RPBE run on HfNbO4 in P-4m2, +2% uniaxial strain along [001] finished: density of states within about 0.2 eV of the Fermi energy = 0.662 states/eV per atom
AM05 run on AlMgNi6C2 in No. 123, at p = 5 GPa finished: mean atomic volume = 10.3 Å^3/atom